We ran r²SCAN+rVV10 + harmonic transition-state theory on rescaled rev-vdW-DF2 geometries and vibrations on outward diffusion of C at the Si-terminated C49-TiSi2(021) surface (axes a < c < b, 1.2 C atoms/nm², from its most stable site up to 2.37 Å deep to that on the surface) (remark: not checked against measurements; the real surface would probably be partly covered by its own adatoms) and found that its log₁₀(k/s⁻¹) at 200 °C is 5.5, its log₁₀(k/s⁻¹) at 300 °C is 6.8 and its log₁₀(k/s⁻¹) at 400 °C is 7.8.